{"formula": "Ti adatom defect in free-standing monolayer h-BN", "xc": "rev-vdW-DF2", "remark": "the electrons may not be bound; the conduction band edge is a weakly bound state; such values missed their lab check", "transition level below conduction band (0/-1) [eV]": -0.27}